C₆H₅N₃OS [No. 4] by DFT-HSE06 → calculated min. direct gap 3.53 eV, calculated band gap including spin-orbit coupling 3.50 eV
NaAt·2H₂O [No. 2] by DFT-HSE06 → calculated min. direct gap 4.04 eV, calculated band gap including spin-orbit coupling 3.27 eV, calculated lowest direct energy gap with spin–orbit effects 3.27 eV
C₁₂H₁₉NO₂ [No. 9] by DFT-HSE06 → calculated min. direct gap 6.35 eV, calculated band gap including spin-orbit coupling 6.35 eV
TlPuSn₂Br₈ (thallium plutonium tin bromide) [No. 10] by DFT-HSE06 → calculated min. direct gap 2.59 eV
AgCuZnF₆ (silver copper zinc fluoride) [No. 15] by r2SCAN+U → calculated min. direct gap 0.88 eV
Tl3W2Cl9 [P63/mmc] by DFT-HSE06 → calculated min. direct gap 2.93 eV
NaSn2(PO4)3 [R-3c] by DFT-HSE06 → calculated min. direct gap 5.36 eV, calculated band gap including spin-orbit coupling 5.37 eV, calculated lowest direct energy gap with spin–orbit effects 5.37 eV
InSn₃I₈ (indium tin iodide) [No. 166] by DFT-HSE06 → calculated min. direct gap 0.70 eV
TlCaVBr6 [C2/c] by DFT-HSE06 → calculated min. direct gap 2.07 eV, calculated band gap including spin-orbit coupling 1.91 eV
Sr₂Ca₂BiSbO [No. 107] by DFT-HSE06 → calculated min. direct gap 1.47 eV, calculated band gap including spin-orbit coupling 0.89 eV, calculated lowest direct energy gap with spin–orbit effects 1.00 eV
Ba2(CN2)Br2 [C2/m] by DFT-HSE06 → calculated min. direct gap 5.23 eV, calculated band gap including spin-orbit coupling 5.04 eV
CsTlSe [P4/nmm] by DFT-HSE06 → calculated min. direct gap 1.51 eV, calculated band gap including spin-orbit coupling 1.48 eV, calculated lowest direct energy gap with spin–orbit effects 1.48 eV
AcSiBO5 [P3121] by DFT-HSE06 → calculated min. direct gap 6.96 eV, calculated band gap including spin-orbit coupling 6.95 eV, calculated lowest direct energy gap with spin–orbit effects 6.95 eV
CsBa₂Cr₂H₁₁ (cesium barium chromium hydride) [No. 139] by DFT-HSE06 → calculated min. direct gap 4.77 eV
YbY₂S₄ (ytterbium yttrium sulfide) [No. 122] by DFT-HSE06 → calculated min. direct gap 1.74 eV, calculated band gap including spin-orbit coupling 1.21 eV, calculated lowest direct energy gap with spin–orbit effects 1.21 eV
K₂CaZn₂Se₄ (potassium calcium zinc selenide) [No. 12] by DFT-HSE06 → calculated min. direct gap 2.88 eV, calculated band gap including spin-orbit coupling 2.75 eV